Calculated properties

- Mo substituting for Ni at the Σ3 (111)[1-10] symmetric tilt grain boundary in CsCl-type NiAl, 1.76 solute atoms per nm²: RPBE (remark: not checked against measurements) segregation energy from the same sort of site in bulk NiAl (negative if bound) (most stable site) -0.24 eV